Q: What does rVV10 give for Cd2MnI6 [No. 162] (fixed Ca2MnI6 cell)?
A: The lowest optical phonon frequency at Γ (imaginary shown as negative) is 31.52 cm-1.

Q: What does DFT-HSE06 give for ordered Ga0.5Al0.5Sb [No. 11]?
A: The calculated direct gap E_g,dir is 0.740 eV and the m_h* (harmonic average over directions) is 0.211 m_0.

Q: What does r2SCAN+SOC give for BaWAs3 [No. 12]?
A: The density of electronic states g(E) within roughly 0.2 eV on either side of the Fermi level is 0.370 states/eV per atom.

Q: What does DFT-HSE06 give for Pb3TeO4I2 [No. 38]?
A: The electron band mass is 0.40 m_0.

Q: What does PET-OMat-S (machine-learned potential) give for Zr8LiPdAg2 [No. 139] (strained +3% in shear between [100] and [001])?
A: The lowest optical phonon frequency at Γ (imaginary shown as negative) is 63.55 cm-1.

Task: estimate the r2SCAN+D3(BJ) result for Na2SbO3F [No. 107].
Answer: electron band mass 0.41 m_0

Q: What does DFT-PBEsol give for MgCd2HgTe4 [P-42m]?
A: The calculated bandgap is 0.62 eV.

Q: What does optB86b-vdW give for Mg2Cd2ZnSe5 [No. 44] (remark: doubtful: it includes the strain energy of another functional's geometry)?
A: The heat of formation is -0.86 eV/atom.

Task: estimate the r2SCAN+rVV10 result for HfWS2Te2 [P-6m2].
Answer: lowest optical phonon frequency at Γ (imaginary shown as negative) 21.66 cm-1

Task: estimate the optB88-vdW result for KMg4Sb3 [R-3m].
Answer: mean atomic volume 30.5 A^3/atom

Task: estimate the BLYP+D4 result for Be2Zn2STe3 [No. 25].
Answer: heat of formation -0.63 eV/atom

Task: estimate the DFT-r2SCAN result for V6AlSn [Pm-3].
Answer: heat of formation -0.12 eV/atom

Q: What does WC give for Zr4AlC2As [P-6m2]?
A: The density of electronic states g(E) within roughly 0.2 eV on either side of the Fermi level is 0.500 states/eV per atom.

Task: estimate the DFT-PBEsol result for ScAuO2 [P63/mmc].
Answer: low-frequency dielectric constant 14.9

Task: estimate the PET-MAD-S 1.6 (machine-learned potential) result for Nb3V2Cr [No. 65] (under biaxial strain of +1.2% in the (001) plane).
Answer: energy difference ΔE with respect to the unstrained lattice 3.184 meV/atom and direction-averaged in-plane stress σ_ip (positive for tension) 2.673 GPa

Task: estimate the DFT-PBEsol result for SrCa2O3 [Immm].
Answer: lowest optical phonon frequency at Γ (imaginary shown as negative) -193.1 cm-1, mean high-frequency relative permittivity 3.872 and long-wavelength index of refraction (isotropic average) 1.968